DD-PBE0 on HSE06 geometries run on HfSiO4 (I41/amd), Al on Si's site next to F on O's site, charge -1, spin 1/2, about Cs symmetry, nucleus: F with 1 Al at 1.74 Å and 2 Hf at 2.23 to 2.35 Å, part of the defect, 2.23 Å from the atom with the most spin (remark: this charge is never the stable one) finished: ¹⁹F isotropic hyperfine interaction A_iso = -11.3 MHz, ¹⁹F axial hyperfine parameter (A∥ − a_iso)/2 = 22.1 MHz, atomic spin population (Voronoi partitioning) = 0.047 electrons